DFT results

1. orthorhombic Ba10InAl10Sb [Pmm2]: GGA-PBE (remark: doubtful: it includes the strain energy of another functional's geometry) formation energy from the elements -0.45 eV atom⁻¹
2. orthorhombic TiSeS [Imma]: GGA-PBEsol density of states within about 0.4 eV of the Fermi energy 0.269 states/eV per atom
3. trigonal ordered Ga0.5Al0.5N [P3m1]: LDA directional harmonic mean hole mass ⟨1/mh*⟩⁻¹ 0.655 mₑ
4. monoclinic BiVTe4 [P2/m], -3.6% equibiaxial strain in (001), other strain components zero: GGA-PBEsol density of states within about 0.2 eV of the Fermi energy 0.532 states/eV per atom, spin polarisation near the Fermi level 31.92 %, maximum local spin moment 0.976 μB, direction-averaged in-plane stress σip (positive for tension) -3.993 GPa
5. rhombohedral In7P6As [R3m]: PET-OMat-S (machine-learned potential) Voigt–Reuss–Hill shear modulus 29.97 GPa, Hill-averaged Young's modulus 76.43 GPa, elastic stiffness constant C11 103.3 GPa, elastic stiffness constant C12 36.81 GPa, elastic stiffness constant C13 29.94 GPa, elastic stiffness constant C33 110.2 GPa
6. monoclinic ordered YSc0.75In0.25N2 [P2/m], uniaxial strain ε = +1% along [001]: GGA-PBEsol (remark: doubtful) conduction-band effective mass 0.23 mₑ
7. trigonal Ga3P2As [P3m1]: r²SCAN+D3(BJ) mean atomic volume 21.0 Å³ per atom
8. hexagonal Be3La2P4 [P-6m2]: GGA-PBE a 7.426 Å, lattice parameter c 4.219 Å, ρ 3.533 g/cc, average nearest-neighbor distance 2.306 Å, shortest Be–neighbor distance in the first coordination shell 2.046 Å, longest Be–neighbour distance in the first coordination sphere 2.186 Å